Computed values

- tetragonal BiAuCl4 in P4122, no. 91, (001) slab: r2SCAN surface energy 0.03 J/m²
- MgCN2 in R-3m: r2SCAN formation energy -0.75 eV per atom; vs observed: formation enthalpy = -61 kcal/mol, or -0.661 eV/atom (298 K)
- orthorhombic NiPdCuIn in Pmmm, no. 47: r2SCAN density 10.10 g/cm³, energy above competing phases 71 meV/atom, cohesive energy 3.98 eV/atom, states at Fermi level 0.26 per eV per atom
- orthorhombic TiVB3 in Cmcm, no. 63, (131) slab: r2SCAN work function 4.57 eV
- monoclinic TcCu49Ge6 in Pm, no. 6: r2SCAN bulk modulus 157 GPa
- trigonal HgAs2O6 in P-31m, no. 162: r2SCAN shear modulus 45 GPa, Young's modulus 122 GPa
- hexagonal Ta2AlB6 in P6/mmm, no. 191, (0001) slab: r2SCAN (remark: on (0001), next to Al) energy of H2O's fragments side by side in r2SCAN -2.06 eV
- rhombohedral RbBa2Ca2H9 in R-3m, no. 166: r2SCAN+rVV10 volume 16.4 Å³ per atom
- trigonal KLaMg3Sb4O15 in P-3, no. 147: r2SCAN formation energy -2.23 eV per atom
- cubic TiRu4Si3 in Im-3m, no. 229: r2SCAN magnetic moment 0.00 μB per atom
- ThOs2P2 in Pnma, (102) surface: r2SCAN surface energy 1.80 J/m²
- hexagonal La2CoSi in P63/mmc, no. 194: r2SCAN density 5.42 g/cm³, energy above competing phases 58 meV/atom, cohesive energy 4.75 eV/atom, states at Fermi level 0.71 per eV per atom